DFT results

At the ωB97X-D3(BJ) level, gaseous LaCl2(NiPr2)⁺ (doublet, cation of: dichloro(diisopropylamido)lanthanum) shows a centre-to-ligand La–Cl distance of 2.542 Å, an internuclear separation R(La–N) of 2.496 Å, a Cl–La–Cl valence angle of 116 °, a smallest Cl–La–N bond angle of 95 ° and a ∠(Cl–La–N)_max of 105 °.